DFT results

monoclinic Ca4CTeI2 (space group C2/m, no. 12) by PBE → transverse speed of sound in a polycrystal 2.155 km/s, elastic Debye temperature 228.3 K